{"compound": "gaseous Si(NH2)(NMe2)3⁺", "system": "doublet, cation of: aminotris(dimethylamino)silane", "method": "ωB97X-D3(BJ)", "smallest silicon–nitrogen internuclear separation (central atom to ligand) [Å]": 1.676, "longest center-to-ligand Si–N distance [Å]": 1.756, "smallest angle subtended at silicon by two bonded nitrogen atoms [degrees]": 94, "max. bond angle N-Si-N [degrees]": 116}
{"compound": "Cu atom dissolved interstitially in amorphous Ta39Al14N47", "system": "geometry-optimized from the largest cavities, site average", "method": "r2SCAN", "remark": "this method missed its lab check; a learned potential made the glass; single hops understate the barrier to diffusion", "single-hop diffusion barrier, easiest hop [eV]": 1.15, "solution energy at the transition state of the lowest-barrier hop (bulk Cu reference) [eV]": 2.61}
{"compound": "2H-aluminum nitride", "system": "P-on-Al substitution (P_Al), defects of charge +2 at 1×10²⁰ cm⁻³, 300 K, single-mode relaxation time approximation, no scattering by free electrons or holes", "method": "r2SCAN + T-matrix and Boltzmann transport", "remark": "this method missed its lab check on dopants that give free carriers; the defect's scattering is probably a little low", "frequency up to which the spectral thermal conductivity integrates to 50% of κ_lat [THz]": 4.2, "phonon mean free path Λ corresponding to a normalized cumulative thermal conductivity of 50% [nm]": 450}
{"compound": "bare amorphous InGaZnO4", "system": "surface Ga atom (bonded to 4 O, and to O of the adsorbate; 1.6 Å below the adsorbate-free surface's top heavy atom) beside reacted H2O (split into OH (on Ga and In) and H (on O)), coverage 0.86 per nm²", "method": "r2SCAN+rVV10", "remark": "one small patch, and a learned potential made the glass; other products may be lower", "shortest Ga–O bond length [Å]": 1.85, "length of the longest gallium–oxygen bond [Å]": 2.26, "interatomic distance of the Ga-O bond (substrate to adsorbate) [Å]": 1.92}
{"compound": "gas-phase dissociative ionization e⁻ + InCl3(NMe3) → InCl2(NMe3) + Cl⁺ + 2 e⁻", "method": "PBE0-D3(BJ)//ωB97X-D3(BJ)", "remark": "not checked against measurements", "reaction threshold energy from thermochemistry at 0 K [eV]": 16.98}
{"compound": "alpha-gallium nitride", "system": "Ge-on-Ga substitution adjacent to a vacancy on the Ga sublattice (Ge_Ga–V_Ga), charge -1, spin 1/2, about Cs symmetry, nucleus: Ga with 4 N at 1.92 to 1.97 Å, 1.92 Å from the atom with the most spin", "method": "DD-PBE0 on HSE06 geometries", "remark": "the isotropic part lacks core polarization", "isotropic hyperfine parameter a(⁶⁹Ga) [MHz]": -92.8, "axial hyperfine coupling constant b of ⁶⁹Ga (with A∥ = a + 2b) [MHz]": 0.96}
{"compound": "α-quartz silica", "system": "B-on-Si substitution adjacent to a vacancy on the O sublattice (B_Si–V_O), charge +1, atom: O with 3 Si at 1.77 to 1.82 Å, 1.8 Å from the defect", "method": "PBEsol ΔSCF on r2SCAN geometries", "remark": "such values missed their lab check; an unsure alignment", "O 1s core-level shift (CLS) referenced to the ideal bulk crystal [eV]": 2.89}
{"compound": "an As dangling bond (backed by two Ga and one In) with added F near the interface of Al2O3 on In0.5Ga0.5As(110)", "system": "1.0 Å into the In0.5Ga0.5As from interface 2, the lower (110) face of In0.5Ga0.5As against Al2O3", "method": "HSE06", "remark": "one site in one model; the passivant also bonds to other atoms", "total spin magnetisation in charge state 0 [μ_B]": 0.00, "nearest-neighbor distance of the F atom, to As, charge state 0 [Å]": 1.889, "IAO partial charge on F (charge state 0) [e]": -0.44}
{"compound": "amorphous In-Ga-Zn-O (In:Ga:Zn = 3:1:2)", "system": "O atom (bonded to 1 Ga and 2 Zn; 2.82 Å from the defect) at an O vacancy holding two H (charge 0; as two H on metals; the missing O was bonded to 2 In, 1 Ga and 1 Zn; nearest metals In at 2.1 Å, In at 2.1 Å, Ga at 2.3 Å, Zn at 2.8 Å and Ga at 3.3 Å)", "method": "r2SCAN", "remark": "not checked against measurements; a learned potential made the glass; includes a lasting rearrangement of the glass; with the core hole its sign may differ", "O 1s XPS binding energy shift (initial-state approximation) referenced to the mean of all O sites in the defect-free film [eV]": -0.30, "O 1s binding energy shift in the initial-state approximation, relative to the same atom without the defect [eV]": 0.38}
{"compound": "an extra O atom in amorphous MoN", "system": "in one cell, at the most stable site, with nearby atoms Mo 2.07, Mo 2.07, Mo 2.15, Mo 2.22 Å away, without zero-point energy", "method": "RPBE on rescaled r2SCAN geometries", "remark": "not checked against measurements; a learned potential made the glass", "solution energy per atom at the most stable site relative to triplet O2 gas [eV]": -2.12}
{"compound": "clean Si-Co-Si trilayer-terminated CoSi2(111) with adsorbed AlCl3", "system": "molecularly adsorbed at 0.91 per nm²", "method": "rev-vdW-DF2", "remark": "not checked against measurements; counts from the monomer, though the vapour can be largely dimers", "ΔE_ads (negative means binding) [eV]": -1.54}
{"compound": "CuAl", "space_group": "C2/m", "system": "antisite disorder, long-range order parameter 0.90, where 1 is ordered and 0 random", "method": "PBEsol", "typical Al–Al nearest-neighbor distance [Å]": 2.82, "typical nearest-neighbor distance from Al to Cu [Å]": 2.44, "typical Cu–Cu nearest-neighbor distance [Å]": 2.53}